Computed values

Q: What does PBEsol ΔSCF on HSE06 geometries give for an O atom (bonded to 2 Al at 1.81 to 1.88 Å and 1 Zr at 2.22 Å; 4.4 Å from the defect's centre; 1.5 Å into the amorphous Al2O3 from the interface) at an O vacancy (charge +2; 0.6 Å into the amorphous ZrO2 from the interface) in a stack of amorphous ZrO2 on amorphous Al2O3 (remark: atoms' shifts narrowly missed their lab check; one small model of the interface; includes a wider rearrangement of the stack)?
A: The O 1s core-level shift (CLS) referenced to the same atom in the defect-free cell is 0.64 eV, the initial-state component of the O 1s CLS vs. the same atom in the defect-free cell is 1.00 eV and the contribution of final-state screening to the oxygen 1s XPS shift compared with the same atom without the defect is -0.36 eV.

Q: What does LAK on r2SCAN geometries give for an O atom (bonded to 2 In and 2 Zn; 3.04 Å from the defect) at an O vacancy (charge 0; the missing O was bonded to 3 In and 1 Zn; nearest metals Zn at 1.5 Å, In at 2.0 Å, In at 2.4 Å, In at 2.7 Å and In at 3.4 Å) in amorphous InGaZnO_x (In/Ga/Zn molar ratio 3/1/2) (remark: such values missed their lab check; a learned potential made the glass; includes a lasting rearrangement of the glass)?
A: The ¹⁷O quadrupolar coupling constant C_Q is 2.80 MHz.

Q: What does ωB97X-D3(BJ) give for gaseous ZrBr4⁺ (doublet, cation of: zirconium tetrabromide)?
A: The ZPE is 0.095 eV, the lowest harmonic vibrational frequency is 43 cm^-1 and the highest harmonic frequency ω_max is 376 cm^-1.

Q: What does DD-PBE0 on HSE06 geometries give for Au on Ga's site in InGaZnO4 (space group P2/m) (Ga and Zn ordered in rows, charge +1, spin 1/2, about Cs symmetry, nucleus: Ga with 5 O at 1.89 to 2.10 Å, 2.1 Å from the atom with the most spin)?
A: The nuclear quadrupole coupling constant (NQCC) of gallium-69 is 19.6 MHz and the local spin population from Voronoi analysis is -0.005 electrons.

Q: What does DFT-r2SCAN give for Ge substituting for N at a prismatic stacking fault (PSF) on (11-20) in gallium nitride (space group P6_3mc) (fault vector 1/2[1-101], defect charge q = -1)?
A: The germanium Bader net charge at the nearest site to the fault plane is -0.84 e, the nearest-neighbour distance of Ge at the site closest to the fault plane is 2.233 Å, the Bader charge of Ge far from the fault is -0.82 e and the nearest-neighbor distance of Ge far from the fault is 2.215 Å.

Q: What does RPBE//r2SCAN+rVV10 give for the reaction O(surface) + F2(g) → 2 F(surface) + 1/2 O2(g) on initially bare anatase TiO2(101), after replacing 0.9 O per nm² by 2 F each (1.16 nm² cell) (remark: not checked against measurements)?
A: The coverage-averaged reaction energy, 0 → this coverage is -4.07 eV.

Task: estimate the ωB97M-V/C-PCM//B3LYP-D4 result for H3O⁺-assisted hydrolysis of Hf(OH)3–OHf(OH)3 (a cluster mimicking HfO2) at the Hf–O bond in water (no further explicit waters, etchant at 1 mol/L, hydrolysis) (remark: this method missed its lab check; includes the metal's uptake of water; the metal may hold too few waters; with so few waters the separated reactants lie too high, so the etchant seems too reactive; forms with a further bridge, which can be much lower, were left out).
Answer: ΔGRC relative to isolated reactants (T = 25 °C) -114.3 kJ/mol, activation free energy ΔG‡ for breaking the Hf-O bond at 25 °C (referenced to infinitely separated reactants) -6.5 kJ/mol and Gibbs free energy of the product complex relative to the separated reactants at 25 °C -8.4 kJ/mol

Q: What does DFT-r2SCAN give for a Zn atom (bonded to 5 O; 2.57 Å from the defect) at interstitial H (charge +1; as a hydroxyl; nearest metals Zn at 2.3 Å, Zn at 2.4 Å, Zn at 2.4 Å, Zn at 2.6 Å and Zn at 2.6 Å) in amorphous indium-zinc oxide (1:3 In:Zn) (remark: such values missed their lab check; a learned potential made the glass)?
A: The zinc-67 quadrupolar coupling C_Q is -26.4 MHz and the quadrupole asymmetry parameter η is 0.84.